| Crystal | Theory | Remark | Activation energy from the adsorbed reactant [eV] | ETS − E(gas-phase reactant) [eV] |
|---|---|---|---|---|
| the reaction CH3I* → CH3* + I* on Mo(321) | rev-vdW-DF2 | this method missed its lab check | 0.09 | -1.21 |
| H-transfer step from adsorbed CHICO to the Ru(0001) surface, CHICO* → CICO* + H* | RPBE//rev-vdW-DF2 | probably too high; only an estimate, as no saddle converged; further bonds break past the saddle; the top lies below the separated reactants or products | 0.76 | -1.06 |